- corundum vanadium sesquioxide, (0001) surface plane, 9.5 Å film: DFT-PBEsol (remark: doubtful) maximum spin magnetic moment on a single atom 1.210 μB